Simulation summary

Calculations on SiH2Cl* → SiHCl* + H* on Ru(0001) with rev-vdW-DF2 (remark: this method missed its lab check) yield a forward barrier Ea,fwd, referenced to the adsorbed reactant of 0.20 eV.